DFT results

* alpha-Mg3Sb2, (0001)-plane biaxial strain: -3%: r²SCAN E(ε) − E(0) 17.73 meV atom⁻¹, direction-averaged in-plane stress σ_ip (positive for tension) -3.794 GPa
* GaSb, uniaxial [001] strain of -2%: PET-MAD-S 1.6 (machine-learned potential) E(ε) − E(0) 1.666 meV atom⁻¹, applied uniaxial stress (σ > 0 for tension) -0.957 GPa
* beta-MoB2 [R-3m], +1.5% biaxial strain in the (0001) plane, other dimensions held: PET-OMat-S (machine-learned potential) E(ε) − E(0) 8.945 meV atom⁻¹, direction-averaged in-plane stress σ_ip (positive for tension) 9.991 GPa
* AlN2Sc [P-4m2, tetragonal], (001)-plane biaxial strain: +2%: PET-OMAD-S (machine-learned potential) E(ε) − E(0) 5.190 meV atom⁻¹, direction-averaged in-plane stress σ_ip (positive for tension) 3.306 GPa